Computed values

Si-on-Mo substitution at the tetragonal-MoSi2(110)/TiN(001) coincidence interface, antisite substitution for Mo at a distance of 1.2 Å from the interface plane, one antisite per 1.06 nm², 6:12 surface-cell coincidence, 1.7° rotation, strain on TiN 2.7% and -3.8% by r2SCAN meta-GGA (remark: not checked against measurements; an idealized interface, with no sites tried inside the TiN) -> energy of the segregated solute minus that of the solute on a substitutional site in bulk MoSi2 -2.88 eV